Calculated properties

With GGA-PBEsol, we obtain for the (11$\bar{2}$0) facet of GaBAsSb (R3m) (5.8-Å-thick slab) a work function of 4.98 eV. With rev-vdW-DF2, we obtain for a 2D slab of GeBi$_{2}$Se$_{2}$Te$_{2}$ (R3m) (2-layer slab) (remark: doubtful) a work function of 5.31 eV. Calculations on the (110) surface of NbP (I41md) (7.0 Å film) with revPBE yield a work function of 3.81 eV. Calculations on the (010) surface of Cs2Rb (Fmmm) (11.3 Å film) with GGA-PBEsol yield a work function of 2.11 eV. With GGA-PBEsol, we obtain for the (0 0 1) facet of CoPt (P2/m) (12.9-Å-thick slab) a work function of 5.42 eV. Calculations on the (10$\bar{1}$0) facet of Zr$_{2}$TiN$_{3}$ (P$\bar{3}$m1) (10.9-Å-thick slab) with LDA yield a work function of 3.82 eV. Calculations on the (0 0 1) facet of AuGa (Pnma) (12.7-Å-thick slab) with GGA-PBEsol yield a work function of 4.36 eV. Calculations on the (0 0 1) facet of Nb$_{5}$CN$_{4}$ (I4/m) (8.8-Å-thick slab) with r²SCAN yield a work function of 3.25 eV. With GGA-PBE, we obtain for the (001) surface of FeSi-type OsSi (P213) (9.6 Å film) a work function of 4.89 eV. Calculations on the (0 0 1) facet of C49-titanium disilicide (5.4-Å-thick slab) with GGA-PBE yield a work function of 4.43 eV. As measured, TiSi2 (Fddd) has a work function of 3.95 eV. Calculations on the (1 1 0) facet of rock-salt nickel oxide (7.2-Å-thick slab) with optB86b-vdW (remark: doubtful) yield a work function of 5.08 eV. In the lab, NiO (NaCl type, Fm-3m) shows a work function of 5.55 eV. Calculations on the (0 1 0) facet of HfPdSi (Pnma) (5.8-Å-thick slab) with GGA-PBEsol yield a work function of 4.43 eV.